Computed values

amorphous InGaZnO4 of low density (4.75 g/cm³), In atom (bonded to 5 O; 3.78 Å from the defect) at an O vacancy holding one H (charge +1; as H on metal; the missing O was bonded to 2 In and 1 Ga; nearest metals Ga at 1.8 Å, In at 2.3 Å, In at 2.4 Å, Ga at 3.3 Å and Zn at 3.4 Å) / LAK on r2SCAN geometries (remark: such values missed their lab check, which had only other elements; a learned potential made the glass) / ¹¹⁵In quadrupolar coupling constant C_Q 285 MHz